DFT results

compound  space group  case  theory  EA [eV]
cubic Rb2S  -  (331) facet, top layer Rb, then S, from the bulk band edges  DFT-HSE06  0.89
scheelite WCaO4  -  (001) facet, top layer 2 O, then CaW, from the bulk band edges  DFT-HSE06  2.98
platinum arsenide (PtAs2)  #205  (110) facet, top layer As, then Pt2As2, from the bulk band edges  DFT-r2SCAN  4.71
vanadium ruthenium arsenide (VRuAs)  #216  (311) facet, top layer Ru, then As, from the bulk band edges  DFT-r2SCAN  3.86